DFT results

When Mo4N3 (space group Cmmm, No. 65) is calculated with r2SCAN+D3(BJ), the computed band gap is 0.00 eV.

When ZrHfCa2Sb3P (space group Pm, No. 6) is calculated with DFT-HSE06, the density of states within about 0.4 eV of the Fermi level is 0.163 states/eV per atom and the energy of mixing from Ca2HfZrSb4 and Ca2HfZrP4 in the P2/m structure is 36.50 meV/atom.

When Cd4AsPAt2 (space group I-4, No. 82) is calculated with DFT-r2SCAN, the hole mass (harmonic mean over directions) is 0.204 m_e, the highest zone-centre vibration of the computed cell is 343.1 cm⁻¹ and the energy of mixing from Cd2PAt and Cd2AsAt in the I-42d structure is 0.663 meV/atom.

When YAg2Ga2 (space group I4/mmm) is calculated with rev-vdW-DF2, the computed band gap is 0.00 eV.

We ran DFT (LDA) on Cu2Pt (space group Fd-3m) and found that its density of states within about 0.2 eV of the Fermi level is 0.327 states/eV per atom.

When In3AsS2 (space group Immm, No. 71) (same cell size and shape as Sc3AsS2) is calculated with DFT-PBEsol, the lowest optical phonon at the zone centre (negative if imaginary) is 67.61 cm⁻¹.

When paraguanajuatite (bismuth selenide) (+2.4% axial strain in the [11-20] direction) is calculated with GFN1-xTB (tight binding), the lowest optical phonon at the zone centre (negative if imaginary) is 28.44 cm⁻¹.

When SnCu2SiO6 (space group Pmm2, No. 25) (+2.25% shear deformation between [100] and [010]) is calculated with DFT-r2SCAN (remark: not the ground state; doubtful: it relaxed to a cell whose proportions differ from the given one's by over 8%), the largest spin moment on one atom is 0.705 μB, the energy relative to the unstrained cell is 0.414 meV/atom and the shear stress is 0.487 GPa.

When Ti2HfS6 (space group P-31m, No. 162) ((0001) plane strained biaxially by -1.5%, remaining dimensions unchanged) is calculated with r2SCAN+D3(BJ) (remark: without LO-TO splitting), the top optical phonon is 371 cm⁻¹.

We ran MACE-MPA-0 (machine-learned potential) on Sn4Ge3Si3 (space group Imm2, No. 44) and found that its energy of formation is 0.10 eV per atom.

We ran SevenNet-0 (machine-learned potential) on TaPO (space group P21/c) and found that its energy of formation is -1.42 eV per atom.

We ran DFT-HSE06 on Zr2Ta2AgAu (space group P4mm) and found that its computed band gap is 0.00 eV.

We ran r2SCAN+D3(BJ) on SnAg2BeTe2Se2 (space group C2, No. 5) and found that its computed band gap is 0.74 eV.

We ran r2SCAN+rVV10 on BiSn2Cd2As3 (space group C2, No. 5) and found that its volume is 30.0 Å³ per atom.

We ran r2SCAN+rVV10 on Zn2AuTi (space group P4/mmm, No. 123) and found that its computed band gap is 0.00 eV.

We ran HISS on AlZrSc (space group P4/nmm, No. 129) and found that its density of states within about 0.2 eV of the Fermi level is 0.464 states/eV per atom.

When NaBrF2 (space group P6_3/mmc, No. 194) (pressure: 8 GPa) is calculated with DFT-HSE06, the computed smallest direct gap is 2.637 eV.

We ran rVV10 on InSiS3 (space group P-31m, No. 162) (+0.5% (0001) biaxial strain) and found that its lowest optical phonon at the zone centre (negative if imaginary) is 44.89 cm⁻¹.

We ran DFT-PBEsol on orthorhombic AgCNS (space group Pnnm, No. 58) and found that its static permittivity is 6.3.

We ran rVV10 on Sn2S2SeTe (space group P3m1, No. 156) and found that its elastic constant C33 is 34.19 GPa, its elastic constant C44 is 9.70 GPa and its Poisson's ratio (Hill average) is 0.323.

We ran DFT-PBEsol on SnPdLuLi (space group F-43m, No. 216) and found that its mean electron mass is 0.53 electron masses.

When indium monoselenide (InSe) (space group I4/mmm, No. 139) is calculated with PBEsol+D3 (remark: doubtful: it includes the strain energy of another functional's geometry), the energy relative to the R3m structure is -29.57 meV/atom.

When GaIn3P4 (space group P-4m2, No. 115) is calculated with DFT (LDA), the energy of formation is -0.25 eV per atom.

We ran DFT-r2SCAN on MoSiGe (space group P3_212, No. 153) (remark: doubtful: the gap is so narrow that the bands may be crossed or inverted) and found that its computed smallest direct gap is 0.541 eV.

We ran PET-MAD-S 1.6 (machine-learned potential) on Cu4NbMg (space group F-43m, No. 216) and found that its shear modulus (Hill average) is 59.43 GPa, its Young's modulus (Hill average) is 156.0 GPa, its elastic constant C11 is 189.6 GPa, its elastic constant C12 is 113.6 GPa, its elastic constant C44 is 80.20 GPa and its Poisson's ratio (Hill average) is 0.313.

We ran DFT-HSE06 on Sr2Zn2O2SeTe (space group P3m1) and found that its computed smallest direct gap is 1.947 eV.

We ran DFT (LDA) on Ag8Ca3Sr (space group Cm, No. 8) and found that its volume is 21.9 Å³ per atom.

We ran DFT-PBEsol on Pb3Sn3S4Se2 (space group P3m1) and found that its volume is 25.5 Å³ per atom.

When hexagonal gadolinium oxide (+3.38% shear deformation between [1-100] and [0001]) is calculated with TASK, the largest spin moment on one atom is 6.746 μB.

When AlInB2P4 (space group Pmm2, No. 25) is calculated with PET-OMat-S (machine-learned potential), the shear modulus (Hill average) is 57.99 GPa, the Young's modulus (Hill average) is 145.7 GPa, the Poisson's ratio (Hill average) is 0.256, the Vickers hardness (empirical estimate) is 8.756 GPa, the longitudinal speed of sound in a polycrystal is 7.098 km/s and the transverse speed of sound in a polycrystal is 4.064 km/s.

We ran SG4 on GaAl3P2Bi2 (space group R3m, No. 160) (-0.75% (0001) biaxial strain) and found that its computed band gap is 0.00 eV.

We ran AM05 on SnAu4Mg (space group F-43m, No. 216) and found that its density of states within about 0.4 eV of the Fermi level is 0.396 states/eV per atom.